We ran DFT-LDA on YSc2N3 (C2/m) (+0.75% uniaxial strain along [010]) and found that its density of states within about 0.4 eV of the Fermi level is 0.045 states/eV per atom, its energy relative to the unstrained cell is 0.703 meV/atom and its uniaxial stress, positive in tension is 2.680 GPa. We ran DFT-LDA on Ga2B4N5P (P3m1) (on the lattice of Al2B4N5P) and found that its density of states within about 0.4 eV of the Fermi level is 0.179 states/eV per atom. When ZrTaNbN3 (C2/c, no. 15) (uniaxial strain ∥ [001]: +1%, transverse dimensions constant) is calculated with GGA-PBEsol, the density of states within about 0.4 eV of the Fermi level is 0.352 states/eV per atom. When WTi3O8 (C2/m, no. 12) ((001) in-plane biaxial strain of +1%) is calculated with r²SCAN (remark: doubtful: the average over energy may be far from the value at the Fermi level itself, and can even change the other way), the density of states within about 0.4 eV of the Fermi level is 0.368 states/eV per atom and the spin polarisation near the Fermi level is 62.12 %. We ran r²SCAN on MnS2 (Fd-3m) (remark: doubtful: the average over energy may be far from the value at the Fermi level itself, and can even change the other way) and found that its density of states within about 0.4 eV of the Fermi level is 0.168 states/eV per atom. We ran GGA-PBE on B6NP3Sb2 (P3m1) and found that its density of states within about 0.4 eV of the Fermi level is 0.059 states/eV per atom. When NbWCr2N2 (P4/nmm, no. 129) is calculated with GGA-PBE, the density of states within about 0.4 eV of the Fermi level is 0.445 states/eV per atom. When t-platinum dibismuthide is calculated with r²SCAN, the density of states within about 0.4 eV of the Fermi level is 0.383 states/eV per atom. When In6P2As3Sb (P3m1, no. 156) ((0001) in-plane biaxial strain of +3%) is calculated with rev-vdW-DF2, the density of states within about 0.4 eV of the Fermi level is 0.485 states/eV per atom. We ran GGA-PBEsol on La3FeAl2O9 (P4/mmm) (-3% biaxial strain in the (001) plane, other dimensions held) and found that its density of states within about 0.4 eV of the Fermi level is 0.155 states/eV per atom, its spin polarisation near the Fermi level is -51.40 % and its mean in-plane stress, positive in tension is -18.10 GPa. We ran r2SCAN+D3(BJ) on Mo3VS8 (Imm2, no. 44) (shear strain of +4.5% between the [100] and [001] directions) and found that its density of states within about 0.4 eV of the Fermi level is 0.229 states/eV per atom, its energy relative to the unstrained cell is 9.247 meV/atom and its shear stress is 3.726 GPa. We ran rev-vdW-DF2 on Ga3B3N5As (P3m1, no. 156) (at p = 0.5 GPa) and found that its density of states within about 0.4 eV of the Fermi level is 0.129 states/eV per atom. When ZrNbMoN3 (P21/m, no. 11) (+1% strain applied along the [001] axis) is calculated with GGA-PBEsol, the density of states within about 0.4 eV of the Fermi level is 0.222 states/eV per atom, the energy relative to the unstrained cell is 1.457 meV/atom and the uniaxial stress, positive in tension is 4.656 GPa. When ZrCo6Ge3Si3 (P-6m2, no. 187) (at p = 6 GPa) is calculated with optB88-vdW, the density of states within about 0.4 eV of the Fermi level is 0.633 states/eV per atom. We ran GGA-PBEsol on Ni4In5Ga3 (P-43m, no. 215) (using the Pt4In5Ga3 cell parameters) (remark: doubtful) and found that its density of states within about 0.4 eV of the Fermi level is 0.483 states/eV per atom. When Ta4WMoC6 (P3m1, no. 156) is calculated with TPSS, the density of states within about 0.4 eV of the Fermi level is 0.394 states/eV per atom.